Relaxed structures from a DFT study of NH2 adsorbed on Ru(0001) precovered with 9.8 CO per nm²

They can include metastable forms and reference structures, such as a clean host or a free molecule. Learned potentials proposed many of the starting structures, and made any amorphous part.

A slab (C10H2NO10Ru64), relaxed in rev-vdW-DF2 with the first 32 atoms held:
87
Lattice="10.8425 0 0 -5.4212 9.3898 0 0 0 22.5" pbc="T T F"
Ru 0 1.565 6
Ru 2.711 1.565 6
Ru 5.421 1.565 6
Ru 8.132 1.565 6
Ru -1.355 3.912 6
Ru 1.355 3.912 6
Ru 4.066 3.912 6
Ru 6.777 3.912 6
Ru -2.711 6.26 6
Ru 0 6.26 6
Ru 2.711 6.26 6
Ru 5.421 6.26 6
Ru -4.066 8.607 6
Ru -1.355 8.607 6
Ru 1.355 8.607 6
Ru 4.066 8.607 6
Ru 1.355 0.783 8.138
Ru 4.066 0.783 8.138
Ru 6.777 0.783 8.138
Ru 9.487 0.783 8.138
Ru 0 3.13 8.138
Ru 2.711 3.13 8.138
Ru 5.421 3.13 8.138
Ru 8.132 3.13 8.138
Ru -1.355 5.477 8.138
Ru 1.355 5.477 8.138
Ru 4.066 5.477 8.138
Ru 6.777 5.477 8.138
Ru -2.711 7.825 8.138
Ru 0 7.825 8.138
Ru 2.711 7.825 8.138
Ru 5.421 7.825 8.138
Ru 0.017 1.57 10.239
Ru 1.362 3.895 10.233
Ru 4.072 3.926 10.24
Ru -2.693 6.264 10.24
Ru -0.01 6.267 10.234
Ru -4.07 8.597 10.233
Ru 1.376 8.596 10.239
Ru 2.709 1.568 10.259
Ru 5.441 1.57 10.27
Ru 8.125 1.563 10.251
Ru -1.346 3.91 10.275
Ru 6.778 3.9 10.25
Ru 2.733 6.266 10.255
Ru 5.414 6.266 10.258
Ru -1.345 8.597 10.255
Ru 4.075 8.591 10.257
Ru 4.054 0.771 12.27
Ru 8.157 3.145 12.327
Ru 1.349 5.471 12.334
Ru 1.361 0.812 12.426
Ru 6.752 0.842 12.437
Ru 9.488 0.793 12.357
Ru 0.019 3.123 12.397
Ru 2.694 3.109 12.426
Ru 5.462 3.077 12.44
Ru -1.349 5.492 12.393
Ru 4.071 5.504 12.418
Ru 6.789 5.469 12.359
Ru -2.679 7.814 12.43
Ru -0.024 7.82 12.427
Ru 2.74 7.809 12.419
Ru 5.408 7.817 12.408
C -1.307 3.926 13.813
C 4.006 3.913 13.865
C 4.018 7.021 13.949
C 1.347 8.534 13.866
C -3.981 8.638 13.88
C 1.579 2.225 13.972
C -1.342 7.327 13.98
N 6.18 1.998 14.075
C 9.46 0.796 14.271
C 6.774 5.443 14.273
C 1.323 5.456 14.258
H 5.481 1.595 14.713
H 6.904 2.412 14.677
O -1.449 3.86 14.993
O 4.067 3.902 15.05
O 1.359 8.607 15.05
O 1.487 2.273 15.144
O 4.061 7.035 15.125
O -4.061 8.61 15.06
O -1.348 7.212 15.15
O 9.436 0.798 15.42
O 1.309 5.448 15.405
O 6.763 5.421 15.421

A slab (C10H2NO10Ru64), relaxed in rev-vdW-DF2 with the first 32 atoms held:
87
Lattice="10.8425 0 0 -5.4212 9.3898 0 0 0 22.5" pbc="T T F"
Ru 0 1.565 6
Ru 2.711 1.565 6
Ru 5.421 1.565 6
Ru 8.132 1.565 6
Ru -1.355 3.912 6
Ru 1.355 3.912 6
Ru 4.066 3.912 6
Ru 6.777 3.912 6
Ru -2.711 6.26 6
Ru 0 6.26 6
Ru 2.711 6.26 6
Ru 5.421 6.26 6
Ru -4.066 8.607 6
Ru -1.355 8.607 6
Ru 1.355 8.607 6
Ru 4.066 8.607 6
Ru 1.355 0.783 8.138
Ru 4.066 0.783 8.138
Ru 6.777 0.783 8.138
Ru 9.487 0.783 8.138
Ru 0 3.13 8.138
Ru 2.711 3.13 8.138
Ru 5.421 3.13 8.138
Ru 8.132 3.13 8.138
Ru -1.355 5.477 8.138
Ru 1.355 5.477 8.138
Ru 4.066 5.477 8.138
Ru 6.777 5.477 8.138
Ru -2.711 7.825 8.138
Ru 0 7.825 8.138
Ru 2.711 7.825 8.138
Ru 5.421 7.825 8.138
Ru -0.01 1.57 10.241
Ru 2.728 1.56 10.249
Ru -1.35 3.894 10.233
Ru 4.079 3.9 10.249
Ru 6.781 3.926 10.241
Ru 0.019 6.265 10.233
Ru 2.701 6.266 10.241
Ru -1.365 8.596 10.242
Ru 4.081 8.599 10.228
Ru 5.412 1.57 10.273
Ru 8.142 1.565 10.255
Ru 1.355 3.912 10.275
Ru -2.726 6.269 10.257
Ru 5.438 6.264 10.256
Ru -4.062 8.591 10.256
Ru 1.36 8.598 10.255
Ru 6.796 0.771 12.272
Ru 2.688 3.143 12.326
Ru -1.349 5.474 12.334
Ru 1.362 0.796 12.356
Ru 4.092 0.842 12.439
Ru 9.483 0.807 12.425
Ru -0.013 3.125 12.397
Ru 5.382 3.078 12.438
Ru 8.15 3.106 12.427
Ru 1.353 5.492 12.397
Ru 4.057 5.465 12.356
Ru 6.779 5.504 12.417
Ru -2.732 7.81 12.417
Ru 0.03 7.821 12.427
Ru 2.687 7.816 12.425
Ru 5.441 7.814 12.418
C 1.321 3.932 13.815
C 6.86 3.908 13.865
C 6.754 7.053 13.949
C -1.311 8.537 13.865
C 4.045 8.62 13.881
C 9.247 2.215 13.975
C 1.349 7.317 13.975
N 4.667 2.001 14.075
C 1.398 0.806 14.27
C 4.067 5.429 14.27
C -1.328 5.462 14.258
H 5.369 1.595 14.708
H 3.947 2.417 14.68
O 1.448 3.859 14.996
O 6.779 3.909 15.048
O -1.352 8.606 15.049
O 9.352 2.263 15.146
O 6.771 7.044 15.126
O 1.36 7.202 15.146
O 4.069 8.606 15.063
O 1.424 0.811 15.419
O 4.076 5.403 15.419
O -1.318 5.456 15.405

A slab (C10H2NO10Ru64), relaxed in rev-vdW-DF2 with the first 32 atoms held:
87
Lattice="10.8425 0 0 -5.4212 9.3898 0 0 0 22.5" pbc="T T F"
Ru 0 1.565 6
Ru 2.711 1.565 6
Ru 5.421 1.565 6
Ru 8.132 1.565 6
Ru -1.355 3.912 6
Ru 1.355 3.912 6
Ru 4.066 3.912 6
Ru 6.777 3.912 6
Ru -2.711 6.26 6
Ru 0 6.26 6
Ru 2.711 6.26 6
Ru 5.421 6.26 6
Ru -4.066 8.607 6
Ru -1.355 8.607 6
Ru 1.355 8.607 6
Ru 4.066 8.607 6
Ru 1.355 0.783 8.138
Ru 4.066 0.783 8.138
Ru 6.777 0.783 8.138
Ru 9.487 0.783 8.138
Ru 0 3.13 8.138
Ru 2.711 3.13 8.138
Ru 5.421 3.13 8.138
Ru 8.132 3.13 8.138
Ru -1.355 5.477 8.138
Ru 1.355 5.477 8.138
Ru 4.066 5.477 8.138
Ru 6.777 5.477 8.138
Ru -2.711 7.825 8.138
Ru 0 7.825 8.138
Ru 2.711 7.825 8.138
Ru 5.421 7.825 8.138
Ru -1.344 3.913 10.234
Ru 0.004 6.265 10.24
Ru -4.049 8.6 10.226
Ru -1.341 8.594 10.242
Ru 1.359 8.6 10.243
Ru 0.022 1.561 10.261
Ru 2.705 1.573 10.259
Ru 5.442 1.568 10.263
Ru 8.133 1.556 10.257
Ru 1.368 3.894 10.253
Ru 4.078 3.913 10.251
Ru 6.777 3.898 10.253
Ru -2.698 6.263 10.257
Ru 2.739 6.269 10.258
Ru 5.416 6.262 10.255
Ru 4.072 8.601 10.251
Ru 2.744 3.132 12.347
Ru 8.165 3.143 12.297
Ru 4.078 5.467 12.349
Ru 1.369 0.81 12.405
Ru 4.051 0.781 12.366
Ru 9.491 0.796 12.37
Ru 6.774 0.855 12.439
Ru 0.047 3.118 12.44
Ru 5.473 3.087 12.379
Ru 6.763 5.444 12.378
Ru -1.33 5.516 12.427
Ru 1.398 5.469 12.365
Ru -2.674 7.81 12.433
Ru 0.005 7.821 12.39
Ru 2.746 7.813 12.427
Ru 5.409 7.813 12.416
C -1.231 3.982 13.837
C 1.203 2.329 13.931
C 4.056 7.197 13.93
C -4.075 8.461 13.882
C 1.365 8.544 13.853
N 6.388 2.192 14.043
C -1.503 6.923 13.967
C 3.899 0.709 14.257
C 9.425 0.807 14.284
C 6.621 5.323 14.278
C 1.448 5.447 14.282
H 7.158 2.65 14.551
H 5.787 1.791 14.772
O -1.504 3.841 14.987
O 1.309 8.606 15.038
O 1.407 2.37 15.092
O -1.419 6.972 15.14
O 4.071 6.995 15.091
O -4.101 8.555 15.061
O 3.869 0.685 15.41
O 9.381 0.811 15.433
O 6.554 5.249 15.425
O 1.455 5.438 15.431

A slab (C10H2NO10Ru64), relaxed in rev-vdW-DF2 with the first 32 atoms held:
87
Lattice="10.8425 0 0 -5.4212 9.3898 0 0 0 22.5" pbc="T T F"
Ru 0 1.565 6
Ru 2.711 1.565 6
Ru 5.421 1.565 6
Ru 8.132 1.565 6
Ru -1.355 3.912 6
Ru 1.355 3.912 6
Ru 4.066 3.912 6
Ru 6.777 3.912 6
Ru -2.711 6.26 6
Ru 0 6.26 6
Ru 2.711 6.26 6
Ru 5.421 6.26 6
Ru -4.066 8.607 6
Ru -1.355 8.607 6
Ru 1.355 8.607 6
Ru 4.066 8.607 6
Ru 1.355 0.783 8.138
Ru 4.066 0.783 8.138
Ru 6.777 0.783 8.138
Ru 9.487 0.783 8.138
Ru 0 3.13 8.138
Ru 2.711 3.13 8.138
Ru 5.421 3.13 8.138
Ru 8.132 3.13 8.138
Ru -1.355 5.477 8.138
Ru 1.355 5.477 8.138
Ru 4.066 5.477 8.138
Ru 6.777 5.477 8.138
Ru -2.711 7.825 8.138
Ru 0 7.825 8.138
Ru 2.711 7.825 8.138
Ru 5.421 7.825 8.138
Ru 0.018 1.569 10.24
Ru 2.701 1.572 10.234
Ru -1.36 3.902 10.233
Ru 4.086 3.901 10.239
Ru -2.693 6.265 10.24
Ru -1.349 8.59 10.233
Ru 1.361 8.621 10.239
Ru 4.067 8.595 10.25
Ru 5.444 1.571 10.254
Ru 8.125 1.572 10.258
Ru 1.366 3.902 10.255
Ru 6.785 3.896 10.257
Ru -0.002 6.263 10.259
Ru 2.731 6.265 10.269
Ru 5.414 6.258 10.25
Ru -4.056 8.605 10.274
Ru 4.059 0.777 12.335
Ru 1.343 5.465 12.27
Ru 5.445 7.839 12.325
Ru 1.362 0.798 12.394
Ru 6.781 0.809 12.417
Ru 9.499 0.774 12.36
Ru 0.031 3.119 12.43
Ru 2.686 3.124 12.428
Ru 5.45 3.115 12.419
Ru 8.12 3.123 12.407
Ru -1.351 5.507 12.427
Ru 4.042 5.537 12.439
Ru 6.777 5.488 12.358
Ru -2.691 7.818 12.397
Ru -0.017 7.804 12.426
Ru 2.751 7.772 12.442
C -4.017 8.624 13.813
C 6.722 2.325 13.948
C 4.057 3.84 13.866
C -1.276 3.941 13.88
C 1.294 8.606 13.864
C 1.369 2.636 13.981
C -1.129 6.916 13.973
N 3.466 6.691 14.076
C 9.485 0.749 14.273
C 4.033 0.759 14.258
C 6.749 5.491 14.271
H 2.763 6.288 14.71
H 4.19 7.104 14.679
O 4.067 3.912 15.05
O -4.165 8.551 14.991
O 1.354 8.599 15.05
O 6.77 2.339 15.124
O -1.359 3.909 15.059
O -1.22 6.968 15.145
O 1.363 2.52 15.151
O 9.474 0.727 15.422
O 4.019 0.751 15.405
O 6.724 5.493 15.42
